{"formula": "a-Ga-Zn-O (cation ratio Ga:Zn = 1:1)", "case": "O atom (bonded to 2 Ga and 1 Zn; 2.68 Å from the defect) at interstitial H (charge -1; as H on metal; nearest metals Ga at 1.6 Å, Zn at 2.1 Å, Ga at 2.9 Å, Zn at 3.0 Å and Zn at 3.3 Å)", "xc": "HSE06 on r2SCAN geometries", "remark": "such values missed their lab check; a learned potential made the glass; usually not the lowest form at this charge", "quadrupole coupling C_Q of ¹⁷O [MHz]": 6.51}
{"formula": "amorphous InGaZnO_x (In/Ga/Zn molar ratio 1/2/1)", "case": "O atom (bonded to 2 Ga and 1 Zn; 2.76 Å from the defect) at an O vacancy with one H 2.4 Å away (charge -1; as H on metal; the missing O was bonded to 3 Ga; the metals nearest to the vacant site are Ga at 1.4 Å, Zn at 2.0 Å, Ga at 2.3 Å, Zn at 3.0 Å and Ga at 3.2 Å)", "xc": "r²SCAN", "remark": "such values missed their lab check; a learned potential made the glass; metals trap two of the electrons, and in HSE06 such forms are almost never as stable as charge +1", "quadrupole coupling C_Q of ¹⁷O [MHz]": 5.18, "field-gradient asymmetry η": 0.73}
{"formula": "amorphous In-Zn oxide (In:Zn = 5:1)", "case": "O atom (bonded to 3 In and 1 Zn at 1.98 to 2.35 Å), defect-free, quenched sample 5", "xc": "LAK on r2SCAN geometries", "remark": "such values missed their lab check; a learned potential made the glass", "quadrupole coupling C_Q of ¹⁷O [MHz]": -2.66}
{"formula": "a-In-Zn-O (cation ratio In:Zn = 1:5)", "case": "O atom (neighbours Zn at 1.86 Å (which has 3 O), Zn at 1.95 Å (4 O), Zn at 2.14 Å (4 O), In at 2.17 Å (5 O); 2.46 Å from the defect) at an O vacancy (charge +2; the missing O was bonded to 1 In and 3 Zn; nearest metals Zn at 2.0 Å, Zn at 2.2 Å, Zn at 2.5 Å, In at 2.6 Å and In at 3.3 Å)", "xc": "LAK on r2SCAN geometries", "remark": "such values missed their lab check; a learned potential made the glass", "quadrupole coupling C_Q of ¹⁷O [MHz]": 2.95, "field-gradient asymmetry η": 0.30}